Compound & Space group & Method & Result \\
\hline
Ba2W3O10 & C2/m & r2SCAN+U & number of electrons in occupied 5p states per Ba atom 5.9; occupied Ba 5p band centre relative to the VBM -12.35 eV; number of electrons in occupied 5d states per W atom 3.2; occupied W 5d band centre relative to the VBM -5.51 eV; number of electrons in occupied 2p states per O atom 4.9; occupied O 2p band centre relative to the VBM -4.37 eV \\
CaNi3As2 & C2/m & r²SCAN & number of electrons in occupied 3d states per Ni atom 8.9; band center ε_3d − E_F of occupied Ni states -2.07 eV; number of electrons in occupied 4s states per As atom 1.7; band center ε_4s − E_F of occupied As states -12.14 eV; number of electrons in occupied 4p states per As atom 4.1; band center ε_4p − E_F of occupied As states -4.40 eV \\
LiAlMo2O8 & P-1 & r²SCAN & number of electrons in occupied 3p states per Al atom 0.6; occupied Al 3p band centre relative to the VBM -4.10 eV; number of electrons in occupied 4d states per Mo atom 3.4; occupied Mo 4d band centre relative to the VBM -3.71 eV; number of electrons in occupied 2p states per O atom 4.8; occupied O 2p band centre relative to the VBM -2.12 eV \\
YCo2Ga5 & Immm & r²SCAN & number of electrons in occupied 4p states per Ga atom 2.2; band center ε_4p − E_F of occupied Ga states -3.83 eV \\
C18H22N4O4 & P-1 & r2SCAN+rVV10 & number of electrons in occupied 2p states per C atom 2.8; occupied C 2p band centre relative to the VBM -4.46 eV; number of electrons in occupied 1s states per H atom 0.7; occupied H 1s band centre relative to the VBM -4.88 eV; number of electrons in occupied 2p states per O atom 4.7; occupied O 2p band centre relative to the VBM -3.10 eV \\
Li3AgSe2 & Ibam & r²SCAN & number of electrons in occupied 4d states per Ag atom 9.8; occupied Ag 4d band centre relative to the VBM -3.47 eV; number of electrons in occupied 4p states per Se atom 5.2; occupied Se 4p band centre relative to the VBM -1.75 eV \\
Ni4Sn & Imma & r²SCAN & number of electrons in occupied 3d states per Ni atom 8.9; band center ε_3d − E_F of occupied Ni states -2.00 eV; number of electrons in occupied 5s states per Sn atom 1.5; band center ε_5s − E_F of occupied Sn states -8.68 eV; number of electrons in occupied 5p states per Sn atom 3.1; band center ε_5p − E_F of occupied Sn states -4.54 eV \\
Mg4Pd5Pt4 & I4/m & r²SCAN & number of electrons in occupied 4d states per Pd atom 9.5; band center ε_4d − E_F of occupied Pd states -2.67 eV; number of electrons in occupied 5d states per Pt atom 9.2; band center ε_5d − E_F of occupied Pt states -2.84 eV \\